Computed values

| crystal | symmetry | case | method | remark | result |
|---|---|---|---|---|---|
| Os2ThSi2 | I4/mmm | wavelength: 800, thickness: 10 | r2SCAN, from the optical spectrum | - | plasma energy of the free electrons 4.34 eV |
| Ga4CdAs4S | R3m | temperature: 300, grain: 20 | DFT (PBEsol) | - | lattice thermal conductivity in its best direction at 300 K by the Boltzmann equation in PBEsol 17.19 W/(m K); mean lattice thermal conductivity with one isotope of each element at 300 K by the Boltzmann equation in PBEsol 15.08 W/(m K); share of the heat-carrying phonons' scattering that is by four-phonon collisions at 300 K by the Boltzmann equation in PBEsol 15.5 %; free path beyond which half of the heat is carried at 300 K by the Boltzmann equation in PBEsol 117.4 nm; lattice thermal conductivity along a at 300 K by the Boltzmann equation in PBEsol 17.19 W/(m K); lattice thermal conductivity along b at 300 K by the Boltzmann equation in PBEsol 17.19 W/(m K) |
| hexagonal YGaO3 | P63cm | - | the Bethe-Salpeter equation for an X-ray absorption spectrum (on r2SCAN's bands) | at one of O's 4 sites | cross-section at the first peak of the O K edge by the Bethe-Salpeter equation 1.65 Mb |
| Ag3PS4 | Pmn21 | - | r2SCAN+rVV10 | - | formation energy -0.25 eV/atom |
| Ba(N3)2 | P21/m | - | an independent-particle absorption spectrum (r2SCAN, shifted to HSE06's gap) | - | calculated height of the onset of absorption above the band gap 0.35 eV; birefringence at 589 nm 0.566; refractive index at 589 nm 1.90 |
| orthorhombic Fe3B | Pnma | - | G0W0 from PBEsol | - | lifetime of electrons at 2 eV by G0W0 from PBEsol 3.0 fs; inelastic mean free path of electrons at 2 eV by G0W0 from PBEsol 0.6 nm; inelastic mean free path of electrons at 5 eV by G0W0 from PBEsol 0.4 nm; lifetime of holes at 2 eV by G0W0 from PBEsol 3.1 fs; inelastic mean free path of holes at 2 eV by G0W0 from PBEsol 0.3 nm; ratio of majority to minority electrons' paths at 2 eV by G0W0 from PBEsol 11.42 |
| Cu2ZnSiSe3S | P1 | temperature: 900, bands: hse06, carriers: holes, doping: 19 | phonons at Γ and the response to a field (r2SCAN) | - | static permittivity, as AMSET was given it 10.1; polar phonon's effective energy 33 meV |
| Ruddlesden-Popper Ba2SnO4 | I4/mmm | - | r2SCAN0, of the electrons alone, at long wavelengths | - | birefringence 0.021; refractive index 1.905 |
| Ti2NbSn | Fm-3m | - | r2SCAN meta-GGA | the magnetic order is undecided | largest atomic moment 0.45 μB; magnetisation 0.00 T; size of the spin polarisation at Fermi level 0.00 %; lead of parallel spins over the best other order -1 meV per magnetic atom |
| HfH2Te | R-3m | - | r2SCAN+rVV10 | - | volume 14.6 Å³/atom |
| Na2ZrO6H6 | R3 | - | HSE06 hybrid DFT | - | calculated band gap 6.81 eV |
| Cr3Si-type AlMo3 | - | (321) face | r2SCAN meta-GGA | - | surface energy 3.20 J/m2 |
| InCo2Gd | Pmma | j: 1.2, double counting: fixed, bands: r2scan, kelvin: 600 | r2SCAN+DMFT at 600 K with J = 1.2 eV and a fixed double counting, paramagnetic, with an assumed rate for phonons | - | paramagnet's resistivity at 600 K by DMFT 91.7 μΩ cm |
| ZnRu5V4 | R-3m | - | r2SCAN meta-GGA | the magnetic order is undecided | magnetic moment 0.11 μB/atom |
| ordered Sc1.5Al0.5N | P63/mmc | element: Al | r2SCAN, harmonic | - | lowest optical phonon at Γ (negative if imaginary) by r2SCAN 67 cm⁻¹; highest phonon at Γ without the LO shift by r2SCAN 566 cm⁻¹; lowest phonon among the waves that double the cell (negative if imaginary) by r2SCAN 42 cm⁻¹; most imaginary phonon (negative, or 0 if there is none) by r2SCAN 0 cm⁻¹; top of the phonon spectrum by r2SCAN 580 cm⁻¹; mean phonon frequency by r2SCAN 323 cm⁻¹ |
| Zr5O2 | C2/c | - | r2SCAN meta-GGA | - | bulk modulus 151 GPa |
| Ba2PdSn3 | P6/mmm | - | r2SCAN meta-GGA | - | shear modulus 25 GPa; Young's modulus 64 GPa |
| Cd3Te2Se | Imm2 | start: r²SCAN, carriers: holes | G0W0 from r2SCAN, with spin-orbit coupling where it matters, averaged at 300 K, over all directions | - | mean hole mass by G0W0 0.452 mₑ |
| Ni5O6 | C2/m | (131) face | r2SCAN meta-GGA | - | surface energy 1.06 J/m2 |
| MoTa | Cmmm | - | the bands' velocities (r2SCAN, with PBEsol's spin-orbit correction) | - | plasma energy in r2SCAN 7.75 eV |
| ordered ZnSe0.8S0.2 | R3m | - | r2SCAN+rVV10 | - | formation energy -0.85 eV/atom |
| VAu4 | I4/m | (110) surface | r2SCAN meta-GGA | - | work function 4.88 eV |
| Ni5Cs6F16 | Cmce | - | r2SCAN meta-GGA | - | density 4.82 g/cm³; energy above competing phases 2 meV/atom; cohesive energy 4.15 eV/atom |
| CrAg2F8 | P-1 | - | HSE06 hybrid DFT | relaxed again into space group C2/m, with a line 85% as strong at 372 cm⁻¹ | frequency of the strongest infrared line in HSE06 515 cm⁻¹ |